DFT results

Task: estimate the r2SCAN shifted to the HSE06 gap result for monoclinic Nb<sub>9</sub>O<sub>21</sub>(PO<sub>4</sub>) (C2).
Answer: refractive index at 589 nm (along b) 2.20, refractive index at 589 nm (at 6° from a) 2.23 and refractive index at 589 nm (nearly perpendicular to the ab plane) 2.23

Task: estimate the DFT (r2SCAN) result for Li6CuB4O10 (P-1).
Answer: shear modulus 35.3 GPa, Young's modulus 90.1 GPa, Poisson ratio 0.28, density 2.58 g/cm³, hydrostatic bulk modulus 53.6 GPa and universal anisotropy index 4.1

Q: What does DFT (r2SCAN) give for MgHfB4 (Immm)?
A: The resistivity times mean free path along worst axis is 16.3 ×10⁻¹⁶ Ω m².

Q: What does DFT (r2SCAN) give for Y4RhPd3 (Pmm2)?
A: The elastic constant (C11) is 111 GPa, the elastic constant (C12) is 82.4 GPa, the elastic constant (C13) is 57.9 GPa, the elastic constant (C22) is 121 GPa, the elastic constant (C23) is 91.2 GPa and the elastic constant (C33) is 139 GPa.